Simulation summary

According to BEEF-vdW, Ti5CuNi2 (P4_2/mmc) (remark: doubtful: it includes the strain energy of another functional's geometry) has an energy relative to the ordered I4/mmm structure of -3.458 meV atom⁻¹.
According to RPA@r²SCAN, PdAu2 (Cmcm) has an energy relative to the ordered I4/mmm structure of -12.29 meV atom⁻¹.
According to MS-B86bl, Sc4SbTe3 (Cmmm) (remark: doubtful: it includes the strain energy of another functional's geometry) has an energy relative to the ordered I4/mmm structure of -0.614 meV atom⁻¹.
At the MACE-MPA-0 (machine-learned potential) level, Au6InGe (Pmmm) shows an energy relative to the ordered I4/mmm structure of 1.461 meV atom⁻¹.
According to MACE-MPA-0 (machine-learned potential), Ti6MoCu (Cmmm) has an energy relative to the ordered I4/mmm structure of 8.610 meV atom⁻¹.
At the DFT (r2SCAN) level, Yb4SiSe3 (Pmmm) (remark: doubtful) shows an energy relative to the ordered I4/mmm structure of -4.317 meV atom⁻¹.
According to DFT (r2SCAN), TiRu4Al3 (P4/mmm) has an energy relative to the ordered I4/mmm structure of 5.505 meV atom⁻¹.
At the PET-OMAD-S (machine-learned potential) level, Ca4Zn2N2BiSb (P4/mmm) (P4/mmm ordering, 0% unlike pairs) shows an energy relative to the ordered I4/mmm structure of -1.263 meV atom⁻¹.